Ru growth on Ru(0001) by thermal ALD, half-cycle A: RuF5, half-cycle B: N2H4, doses: 10 Pa for 2 s then 100 Pa for 10 s, with 5 s purges
functional: a mean-field microkinetic model on r2SCAN+rVV10//rev-vdW-DF2 (worse than guessing on published processes)
remark: this model missed its lab check; no growth of Ru; that may be false, as this functional puts deposition too far uphill; a gap in growth may be false, as a full layer can jam in the model
net Ru GPC at 300 °C: 0.039 atoms/nm²